DFT-PBEsol run on KLiCrO₄ [I4̄], +2% biaxial strain in the (001) plane, other dimensions held finished: strain energy per atom = 1.934 meV per atom, avg. in-plane stress (+ = tension) = 1.130 GPa
OFR2 run on UAuCu₄ [F4̄3m] finished: magnetic moment per atom = 0.0 μB per atom
DFT-HSE06 run on Hf₂InTe₄ [P2/m], +3% uniaxial strain along [010] finished: computed band gap = 0.0 eV
rev-vdW-DF2 run on Ti₅Ru₃Ga₂ [P3m1] (remark: doubtful: it includes the strain energy of another functional's geometry) finished: formation enthalpy = -0.2 eV per atom
DFT (LDA) run on CaInBr₃ [Pnma] finished: average electron effective mass = 0.48 m_e
DFT-PBEsol run on RuCo₂NiIrAl₅ [Amm2] finished: formation enthalpy = -0.7 eV per atom
DFT-PBEsol run on BaMn₂F₆ [P3̄1m], spins parallel finished: largest atomic spin magnetic moment = 4.549 μB
DFT-r2SCAN run on InB₂Al₂P₅ [C222₁] finished: average electron effective mass = 0.41 m_e
DFT (LDA) run on Cu₂InSn [Pmc2₁] (remark: doubtful) finished: near-Fermi-level density of states (DOS, window half-width ≈ 0.2 eV) = 0.347 states/eV per atom
DFT-PBEsol run on LaCN₂Cl [P2₁/m], -2.4% biaxial strain in the (001) plane finished: softest optical mode frequency at q = 0 (negative if unstable) = 80.41 cm⁻¹, ε∞ (isotropic average) = 4.944, n_avg (long-wavelength limit, mean over directions) = 2.223
DFT-PBEsol run on ScInPbCl₆ [P312] finished: formation enthalpy = -1.5 eV per atom
r2SCAN+D3(BJ) run on Ta2Mo2S7Te [P3m1], +1% uniaxial strain along [1-100], other dimensions held finished: mean distance to the closest neighbouring atom = 2.464 Å, shortest Mo–neighbor distance in the first coordination shell = 2.406 Å, longest center-to-vertex distance in the Mo coordination polyhedron = 2.708 Å